Computed values

| Compound | Space group | Case | Method | Remark | Result |
|---|---|---|---|---|---|
| AgPt₂Ta | P4/mmm | - | rev-vdW-DF2 | - | density of states within about 0.2 eV of the Fermi level 0.639 states/eV per atom; mean Fermi velocity 4.077 10⁵ m/s |
| Cr₃N | P6̄m2 | using the Co₃N cell parameters | WC | - | density of states within about 0.2 eV of the Fermi level 1.234 states/eV per atom; mean Fermi velocity 2.245 10⁵ m/s |
| Co2PtNi | I4/mmm | - | DFT-PBEsol | - | density of states within about 0.2 eV of the Fermi level 1.089 states/eV per atom; mean Fermi velocity 3.080 10⁵ m/s; spin polarisation near the Fermi level -68.19 %; shear modulus (Hill average) 114.6 GPa; Young's modulus (Hill average) 297.1 GPa; elastic constant C11 340.0 GPa |
| Au₃Co | P4/mmm | - | DFT (LDA) | not the ground state | density of states within about 0.2 eV of the Fermi level 1.104 states/eV per atom; mean Fermi velocity 2.912 10⁵ m/s; spin polarisation near the Fermi level -70.31 %; largest spin moment on one atom 1.578 μB |